With DD-PBE0 on HSE06 geometries, we obtain for an Al vacancy adjacent to a Ge atom occupying an Al lattice site in α-aluminium oxide (space group R-3c, #167) (charge 0, spin 1, about C1 symmetry, nucleus: Al with 6 O at 1.82 to 1.99 Å, 1.94 Å from the atom with the most spin) (remark: the ground state is unsure; the isotropic part lacks core polarization) an a_iso(²⁷Al) of -11.6 MHz and a ²⁷Al dipolar hyperfine coupling b (A∥ = a_iso + 2b) of 0.68 MHz.
Calculations on As on N's site in wurtzite AlN (space group P63mc) (charge +1, spin 1/2, about C3v symmetry, nucleus: Al with 4 N at 1.88 to 1.90 Å, 3.61 Å from the atom with the most spin, mean of 6 alike) with r2SCAN on HSE06 geometries (remark: the isotropic part lacks core polarization) yield an a_iso(²⁷Al) of -2.22 MHz and a ²⁷Al dipolar hyperfine coupling b (A∥ = a_iso + 2b) of 0.28 MHz.